DFT results

With rev-vdW-DF2, we obtain for the reaction Mo((CH3)3CN)2(N(CH3)2)2* → Mo((CH3)3CN)2(CH3NCH2)(N(CH3)2)* + H* on Mo(110) precovered with 3.4 N(CH3)2 per nm² (slab area 1.75 × 10⁻¹⁴ cm² per cell) (remark: this method missed its lab check on clean surfaces' barriers; the layer rearranges into a higher form than its reference, and a lower one may exist; it binds differently on the clean surface) a ΔΔE_TS (covered − clean, each vs. gas phase) of 4.73 eV.